Calculations on Cs2ZnCrS4 (Fddd) with r²SCAN+rVV10 yield a nearest neighbours (Cr–S) of 2.19 Å, a nearest neighbours (Zn–S) of 2.32 Å and a nearest neighbours (Cs–S) of 3.54 Å.
Calculations on Ti₃MgLa₂Ba₂O₁₂ (No. 147) with r2SCAN yield a mean Bader charge (Ba) of 1.57 e, a mean Bader charge (La) of 2.15 e, a mean Bader charge (Mg) of 1.75 e, a mean Bader charge (Ti) of 2.32 e and a mean Bader charge (O) of -1.35 e.
With r2SCAN, we obtain for Al₄W (No. 8) a resistivity times mean free path along worst axis of 74.0 ×10⁻¹⁶ Ω m².
With r2SCAN, we obtain for Hf₃Sc₂N₄ (No. 164) a resistivity times mean free path along worst axis of 21.4 ×10⁻¹⁶ Ω m².
With r2SCAN, we obtain for Rh₄ScLa₂As₃ (No. 115) a quadrupole coupling size (Sc) of 9.43 MHz and a highest NQR line (Sc) of 2.02 MHz.
Calculations on InNiEr (No. 189) with r2SCAN yield a volume of 19 Å³/atom.
Calculations on Pb₂SrO₂Se (No. 11) with r2SCAN yield an electron density of states mass of 1.6 m_e, an effective density of conduction states at 300 K of 4.9e+19 per cm³, a distance to the next conduction band of 0.07 eV, a hole mass of 1.1 m_e, a hole density of states mass of 2.8 m_e and an effective density of valence states at 300 K of 1.2e+20 per cm³.
With r²SCAN+U+rVV10 shifted to the HSE06 gap, we obtain for Rb2V3Cl8 (C2/m) a refractive index at long wavelengths of 1.69, an electronic permittivity of 2.87, a refractive index at 589 nm of 1.72, a birefringence at long wavelengths of 0.012, a birefringence at 589 nm of 0.015 and a Abbe number of 43.
Calculations on C₁₆H₁₂Br₂N₄O (No. 43) with HSE06 yield a calculated least direct gap of 3.90 eV and a calculated band gap with spin-orbit coupling of 3.78 eV.
Calculations on BiMg₂S (No. 166) with r2SCAN yield a shear modulus of 18.7 GPa, a Young's modulus of 50.7 GPa, a Poisson ratio of 0.36, a density of 5.42 g/cm³, a hydrostatic bulk modulus of 58.3 GPa and a universal anisotropy index of 7.4.
Calculations on Nb₂ZrAs (No. 63) with r2SCAN (remark: metallic, and in good metals electrons carry most of the heat) yield a bulk over shear modulus of 1.91, a longitudinal sound speed of 5.94 km/s, a transverse sound speed of 3.30 km/s, a mean sound speed of 3.67 km/s, a Debye temperature of 412 K and a minimum lattice thermal conductivity of 0.99 W/(m K).
Calculations on Ni₃Ba₂ (No. 164) with r²SCAN+rVV10 yield an interband ε2 (0.5 eV) of 56, an interband ε2 (0.75 eV) of 41, an interband ε2 (1 eV) of 27, an interband ε2 (1.25 eV) of 16, an interband ε2 (1.5 eV) of 12 and an interband ε2 (2 eV) of 9.6.